Formula	Symmetry	Functional	Result
TlYSe2	P63/mmc	r2SCAN+rVV10	hole effective mass in the heaviest direction 0.46 m₀; vertical energy spacing from the valence band edge to the next band below 0.98 eV; closest approach in energy of the next band to the lowest conduction band in the vicinity of the CBM 0.08 eV; smallest separation ΔE_min to the next band for near-edge hole states 0.85 eV; splitting between the spin-up and spin-down conduction band minima 0.00 eV; absolute VBM offset between spin channels 0.00 eV
LiPdH3	Pm-3m	DFT-PBEsol	ρ 4.64 g cm⁻³; D(EF) 0.11 per eV per atom